According to r2SCAN, huntite-type YbAl₃(BO₃)₄ has a net spin moment of 0.1 μB/atom. According to r2SCAN+U, SrLaMnNbO6 (Pc) has a net spin moment of 0.0 μB/atom. At the r2SCAN+U level, Cs3MnO3 (P-1) shows a net spin moment of 0.0 μB/atom. According to r2SCAN+U, CrVO3 (R3c) has a net spin moment of 0.0 μB/atom. At the r2SCAN+rVV10 level, MnPS3 (C2/m) shows a net spin moment of 0.0 μB/atom. At the r2SCAN+U level, YMnTeO₆ (C2/c, #15) shows a net spin moment of 0.0 μB/atom. At the r2SCAN level, EuAgSeF (P4/nmm, #129) shows a net spin moment of 1.7 μB/atom. At the r2SCAN+U level, SrCo₂F₆ (P-31m, #162) shows a net spin moment of 0.7 μB/atom. According to r2SCAN, NiFeS₄ (P2₁/c, #14) has a net spin moment of 0.0 μB/atom. According to r2SCAN+U+rVV10, Cs3Fe2Cl9 (P-3m1) has a net spin moment of 0.0 μB/atom. According to r2SCAN+U, Sr2Mn2SnO8 (C2/m) has a net spin moment of 0.0 μB/atom. At the r2SCAN+U level, Sr₄MnRuO₈ (Cmmm, #65) shows a net spin moment of 0.0 μB/atom.